Sr3YO4 (space group P2/c) by r²SCAN+rVV10 -> E_f -3.05 eV atom⁻¹
monoclinic Co₂Al₉ (space group P2₁/c, no. 14) by DFT-r2SCAN -> E_f -0.28 eV atom⁻¹; vs experimental value: formation enthalpy = -330 kJ/mol
monoclinic Li₂NiGeO₄ (space group P2/c, no. 13) by DFT-r2SCAN -> mean atomic volume 8.7 Å³/atom
Ba6SrBi3F8 (space group P4/mmm) by DFT-PBEsol -> crystal density 6.19 g/cc, energy relative to the most stable decomposition products 22 meV atom⁻¹, density of states at the Fermi level 0.15 per eV per atom
monoclinic Cs₂CuNbTe₄ (space group C2, no. 5) by DFT-HSE06 -> calculated bandgap energy 1.61 eV
hexagonal InAlO₃ (space group P6₃/mmc, no. 194) by DFT-HSE06 -> mean atomic volume 10.8 Å³/atom
tetragonal Fe₄Ge (space group I4/m, no. 87) by phonons alone in PBEsol, with the spins held in order, at 300 K -> electron mean free path due to electron-phonon scattering at 300 K 8.6 nm, ρph(300 K) 17.57 micro-ohm cm
trigonal La₇Mg₂N₈ (space group P-3m1, no. 164) by DFT-PBEsol -> calculated bandgap energy 0.00 eV
Li3TaTe4 (space group P-43m) by DFT-r2SCAN -> high-frequency dielectric constant ε∞ (r2SCAN) 4.18
tetragonal HfMn₃Co₄ (space group P4/mmm, no. 123) by DFT-r2SCAN -> mean atomic volume 12.6 Å³/atom
orthorhombic LaTcO₅ (space group Cmcm, no. 63) by an independent-particle absorption spectrum (r²SCAN, shifted to HSE06's gap) -> calculated offset of the absorption edge above Eg 0.19 eV, birefringence Δn at 589 nm 0.209, n(589 nm) 2.26
trigonal Sc₄TiB₄N₃ (space group P-3m1, no. 164) by DFT-r2SCAN -> crystal density 4.20 g/cc, energy relative to the most stable decomposition products 40 meV atom⁻¹, crystal binding energy relative to isolated atoms 6.54 eV atom⁻¹, density of states at the Fermi level 0.17 per eV per atom
trigonal MgTa₃N₄ (space group P-3m1, no. 164), (01-11) facet by DFT-r2SCAN -> E_vac − EF 3.88 eV
orthorhombic cadmium diarsenide (space group Pna2₁, no. 33), (100) facet by DFT-r2SCAN -> valence band maximum below the vacuum level 4.77 eV
trigonal Tl₃InSb₂Te₂Se₄ (space group P-3m1, no. 164) by DFT-r2SCAN -> high-frequency dielectric constant ε∞ 18.37, lowest optical phonon frequency 22 cm-1, maximum zone-center phonon frequency with LO-TO splitting 180 cm-1, largest principal refractive index 4.29, mean Born dynamical charge on In 4.94 e
orthorhombic Cs₃MoO₄ (space group Pnma, no. 62) by r²SCAN+U -> crystal density 4.70 g/cc, energy relative to the most stable decomposition products 37 meV atom⁻¹
rhombohedral Fe₃O₂(O₂)₃ (space group R-3m, no. 166) by PBEsol+DMFT at 600 K, paramagnetic, with an assumed rate for phonons -> DMFT-calculated specific electrical resistance at 600 K 703 micro-ohm cm, S (DMFT, 600 K) 2 μV K⁻¹
monoclinic Ca₂Ti₃O₈ (space group C2/m, no. 12) by Boltzmann equation in r²SCAN -> r2SCAN BTE coherent share of κ_lat at 300 K 25.05 %, κL,max/κL,min at 300 K (r2SCAN, BTE) 1.31, lattice thermal conductivity along the least conductive direction at 300 K (BTE, r2SCAN) 2.79 W m⁻¹ K⁻¹, average relative linewidth ⟨Γ/ω⟩ at 300 K from the r2SCAN phonon Boltzmann equation 7.22 %, avg. lattice thermal conductivity (LTC) at 300 K with the r2SCAN meta-GGA 3.2 W m⁻¹ K⁻¹
BeSi6C6 (space group C2/m), no spin by DFT-HSE06 -> calculated Eg (direct) 2.59 eV, crystal density 2.97 g/cc
orthorhombic Er₁₁Ga₂Si₁₀ (space group Immm, no. 71) by r²SCAN+rVV10 -> degree of current spin polarization (negative when minority-spin dominated) 0.00 %, RMS Fermi velocity vF,rms 4.30 10⁵ m/s, minimum plasma energy ħω_p over all directions 1.78 eV, resistivity–mean free path product 20.3 10⁻¹⁶ Ω m², ρλ along the best axis 8.7 10⁻¹⁶ Ω m², ρ0λ along the worst transport axis 69.5 10⁻¹⁶ Ω m²
rhombohedral Ta₄C₃S₂ (space group R3m, no. 160) by DFT-r2SCAN -> mean atomic volume 13.9 Å³/atom
kesterite copper zinc germanium selenide by DD-r²SCANH with spin-orbit coupling -> energy by which the lowest direct gap exceeds the band gap with the DD-r2SCANH functional 0.00 eV
orthorhombic Y₈Pt₈O₂₇ (space group Pmm2, no. 25) by DFT-r2SCAN -> high-frequency dielectric constant ε∞ (r2SCAN) 9.04
tetragonal La₂Ag₂NiO₄ (space group P4/mmm, no. 123) by DFT-r2SCAN -> net magnetic moment μ 0.00 μB per atom
orthorhombic BeB₂C₂ (space group Pbcn, no. 60) by DFT-HSE06 -> calculated bandgap energy 2.17 eV
orthorhombic Ba₃Ni₂Ge₂H₃F (space group Imm2, no. 44) by DFT-r2SCAN -> net magnetic moment μ 0.00 μB per atom
orthorhombic Y₃RuO (space group Pnma, no. 62), spin-orbit: if heavy by DFT-r2SCAN -> electrical resistivity of a square nanowire 8 nm wide at 300 K (r2SCAN, with any SOC correction) 118.3 micro-ohm cm
orthorhombic Ge₃SiO₈ (space group Cmmm, no. 65), temperature: 300 by Boltzmann equation in the hybrid HSE06 -> direction-averaged lattice thermal conductivity κ_lat at 300 K from the HSE06 phonon BTE 39.76 W m⁻¹ K⁻¹, κL along the lowest-κ direction at 300 K (HSE06, BTE) 33.98 W m⁻¹ K⁻¹, ratio of largest to smallest principal lattice thermal conductivity at 300 K from the phonon Boltzmann equation at the HSE06 level 1.42, mean relative phonon linewidth at 300 K (BTE, HSE06) 0.79 %, relative weight of the Wigner coherence term in κ_lat at 300 K (BTE with the HSE06 hybrid functional) 1.28 %
BaBiCuTe3 (space group Pnma) by DFT-HSE06 -> E_f -0.83 eV atom⁻¹
cubic Sc₆In₂O (space group Fm-3m, no. 225), (311) facet by DFT-r2SCAN -> E_vac − EF 3.47 eV
orthorhombic Hf₂TiO₆ (space group Pbcn, no. 60) by DFT-r2SCAN -> high-frequency dielectric constant ε∞ 5.04, minimum optical phonon frequency at q = 0 64 cm-1, maximum zone-center phonon frequency with LO-TO splitting 821 cm-1
NbNF2 (space group Pmc21) by DFT-r2SCAN -> net magnetic moment μ 0.00 μB per atom